Simulation summary

With PBEsol on HSE06 geometries, we obtain for a pair made of a Sn substitutional on Hf and a Sn substitutional on Hf in baddeleyite-type hafnium oxide (charge -1, spin 1/2, about C1 symmetry, nucleus: O with 2 Hf at 2.02 to 2.10 Å and 1 Sn at 2.09 Å, 2.09 Å from the atom with the most spin) (remark: this charge is never the stable one) a Fermi contact hyperfine coupling a_iso of ¹⁷O of -57.1 MHz, a ¹⁷O anisotropic hfi parameter (A∥ − a)/2 of -8.25 MHz, a ¹⁷O quadrupole coupling constant of -2.80 MHz and a site spin magnetisation (Voronoi-cell integration) of 0.058 electrons.